Task: estimate the r²SCAN+rVV10 result for C11H14N2O6S in P21.
Answer: NN H–N separation 1.01 angstrom, NN H–O separation 1.02 angstrom, NN C–H separation 1.08 angstrom, NN C–O separation 1.22 angstrom, closest C–C contact distance 1.38 angstrom and NN O–S separation 1.44 angstrom